Calculated properties

[PBEsol on rescaled r2SCAN geometries] one additional S atom incorporated in an amorphous Ti35Al15N50 matrix, in one cell, at the highest saddle of the easiest endless path, with nearby atoms Al 2.25, Al 2.33, Ti 2.34, Ti 2.58, Ti 2.79 Å away, without zero-point energy (remark: not checked against measurements; one hop may have a higher saddle; for H in metallic glasses such barriers are mostly above the measured ones; a learned potential made the glass): activation energy for permeation per atom relative to triplet S2 gas = 0.59 eV
[PBEsol on rescaled r2SCAN geometries] one additional He atom incorporated in an amorphous Ta2N matrix, single cell, highest saddle point on the lowest-barrier percolation path, Ta neighbors at 1.90, 2.00 and 2.30 Å, no ZPE correction (remark: not checked against measurements; for H in metallic glasses such barriers are mostly above the measured ones; a learned potential made the glass): permeation activation energy per atom relative to He gas = 3.81 eV, activation energy for diffusion = 2.42 eV
[PBEsol on rescaled r2SCAN geometries] one additional C atom incorporated in an amorphous Ta75Si25 matrix, in one cell, at the highest saddle of the easiest endless path, with nearby atoms Ta 2.02, Ta 2.05, Ta 2.11, Ta 2.30, Ta 2.33 Å away, without zero-point energy (remark: not checked against measurements; for H in metallic glasses such barriers are mostly above the measured ones; a learned potential made the glass): apparent activation energy of permeation per atom, diamond reference = 0.71 eV
[PBEsol on rescaled r2SCAN geometries] one additional F atom incorporated in an amorphous Ru70Ta30 matrix, one supercell, rate-limiting saddle of the lowest-barrier percolating path, Ta at 2.04 and 2.06 Å and Ru at 2.24 Å nearby, without ZPE (remark: not checked against measurements; for H in metallic glasses such barriers are mostly above the measured ones; a learned potential made the glass): per-atom permeation barrier relative to gaseous F2 = 0.74 eV
[r2SCAN meta-GGA] one additional S atom incorporated in an amorphous MoN matrix, single supercell, highest transition state along the optimal percolating route, d(N) = 1.91 Å, d(Mo) = 2.31, 2.33, 2.33, 2.61, 2.90 Å, no ZPE (remark: not checked against measurements; for H in metallic glasses such barriers are mostly above the measured ones; a learned potential made the glass): activation energy for permeation per atom relative to triplet S2 gas = 2.47 eV
[r2SCAN meta-GGA] one additional H atom incorporated in an amorphous W4N matrix, no ZPVE, mean of per-cell values (remark: not checked against measurements; for H in metallic glasses such barriers are mostly above the measured ones; a learned potential made the glass): per-atom permeation barrier relative to gaseous H2 = 0.71 eV, activation energy for diffusion = 0.94 eV
[PBEsol on rescaled r2SCAN geometries] one additional Cl atom incorporated in an amorphous Ir45Ta55 matrix, single supercell, highest transition state along the optimal percolating route, d(Ir) = 2.27 Å, d(Ta) = 2.31, 2.34, 2.40, 2.49, 2.90 Å, no ZPE (remark: not checked against measurements; for H in metallic glasses such barriers are mostly above the measured ones; a learned potential made the glass): per-atom permeation barrier relative to gaseous Cl2 = 3.04 eV
[PBEsol on rescaled r2SCAN geometries] one additional He atom incorporated in an amorphous Ru50Ta50 matrix, one supercell, rate-limiting saddle of the lowest-barrier percolating path, Ta at 1.81 and 2.08 Å and Ru at 2.27 Å nearby, without ZPE (remark: not checked against measurements; for H in metallic glasses such barriers are mostly above the measured ones; a learned potential made the glass): permeation activation energy per atom relative to He gas = 3.89 eV, activation energy for diffusion = 1.57 eV
[RPBE on rescaled r2SCAN geometries] one additional F atom incorporated in an amorphous Al60Ti40 matrix, in one cell, at the highest saddle of the easiest endless path, with nearby atoms Al 1.84, Ti 2.12, Al 2.20 Å away, without zero-point energy (remark: not checked against measurements; for H in metallic glasses such barriers are mostly above the measured ones; a learned potential made the glass): per-atom permeation barrier relative to gaseous F2 = -1.88 eV, activation energy for diffusion = 1.16 eV
[r2SCAN meta-GGA] one additional N atom incorporated in an amorphous Ir45Ta55 matrix, in one cell, at the highest saddle of the easiest endless path, with nearby atoms Ta 1.93, Ir 1.97, Ta 2.16, Ta 2.22 Å away, without zero-point energy (remark: not checked against measurements; for H in metallic glasses such barriers are mostly above the measured ones; a learned potential made the glass): per-atom permeation barrier relative to gaseous N2 = 0.48 eV, activation energy for diffusion = 3.20 eV
[RPBE on rescaled r2SCAN geometries] one additional O atom incorporated in an amorphous Ti60Ni40 matrix, in one cell, at the highest saddle of the easiest endless path, with nearby atoms Ti 1.93, Ni 1.96, Ti 1.97, Ti 2.08 Å away, without zero-point energy (remark: not checked against measurements; for H in metallic glasses such barriers are mostly above the measured ones; a learned potential made the glass): activation energy for permeation per atom relative to triplet O2 gas = -3.17 eV, activation energy for diffusion = 1.73 eV
[r2SCAN meta-GGA] one additional H atom incorporated in an amorphous W64B20N16 matrix, in one cell, at the highest saddle of the easiest endless path, with nearby atoms W 1.86, B 1.93, W 1.94, W 2.22, W 2.35 Å away, without zero-point energy (remark: not checked against measurements; for H in metallic glasses such barriers are mostly above the measured ones; a learned potential made the glass): per-atom permeation barrier relative to gaseous H2 = 0.80 eV, activation energy for diffusion = 0.89 eV
[RPBE on rescaled r2SCAN geometries] one additional F atom incorporated in an amorphous Ti42C17N41 matrix, single cell, highest saddle point on the lowest-barrier percolation path, Ti neighbors at 1.99, 2.03 and 2.50 Å, no ZPE correction (remark: not checked against measurements; a cell of the glass isn't fully settled; the settled glass's own saddles weren't calculated, which makes the barrier unsure; for H in metallic glasses such barriers are mostly above the measured ones; a learned potential made the glass): per-atom permeation barrier relative to gaseous F2 = -1.07 eV
[PBEsol on rescaled r2SCAN geometries] one additional O atom incorporated in an amorphous Ni55W45 matrix, one simulation cell, top saddle of the lowest-energy percolating diffusion path, with Ni at 1.85 Å and W at 2.01, 2.10, 2.25 Å, ZPE neglected (remark: not checked against measurements; a cell of the glass isn't fully settled; the settled glass's own saddles weren't calculated, which makes the barrier unsure; for H in metallic glasses such barriers are mostly above the measured ones; a learned potential made the glass): activation energy for permeation per atom relative to triplet O2 gas = -0.51 eV
[PBEsol on rescaled r2SCAN geometries] one additional O atom incorporated in an amorphous TaB2 matrix, in one cell, at the highest saddle of the easiest endless path, with nearby atoms Ta 1.98, Ta 2.00, Ta 2.04, B 2.07, B 2.10 Å away, without zero-point energy (remark: not checked against measurements; a saddle's energy may be too low, if the glass itself settled; for H in metallic glasses such barriers are mostly above the measured ones; a learned potential made the glass): activation energy for permeation per atom relative to triplet O2 gas = 0.49 eV
[RPBE on rescaled r2SCAN geometries] one additional B atom incorporated in an amorphous Ta36Si14N50 matrix, in one cell, at the highest saddle of the easiest endless path, with nearby atoms N 1.87, Si 1.96, Ta 2.07, Ta 2.11, Ta 2.19 Å away, without zero-point energy (remark: not checked against measurements; for H in metallic glasses such barriers are mostly above the measured ones; a learned potential made the glass): activation energy for B permeation per atom, with respect to α-rhombohedral B = 1.92 eV, activation energy for diffusion = 1.86 eV
[RPBE on rescaled r2SCAN geometries] an extra C atom in amorphous Al60Ti40, in one cell, at the highest saddle of the easiest endless path, with nearby atoms Al 1.99, Ti 2.01, Ti 2.02, Al 2.03 Å away, without zero-point energy (remark: not checked against measurements; for H in metallic glasses such barriers are mostly above the measured ones; a learned potential made the glass): apparent activation energy of permeation per atom, diamond reference = 0.80 eV, activation energy for diffusion = 1.76 eV